DD-PBE0 on HSE06 geometries run on monoclinic hafnium oxide, complex formed by a fluorine substitutional on oxygen and a lutetium substitutional on hafnium (F_O–Lu_Hf), charge -1, spin 1/2, on the O site with 3 Hf at a mean 2.08 Å, about C1 symmetry, nucleus: Hf with 7 O at 2.04 to 2.26 Å, 5.65 Å from the atom with the most spin finished: ∫(ρ↑ − ρ↓) dV over the atom's Voronoi cell = 0.011 electrons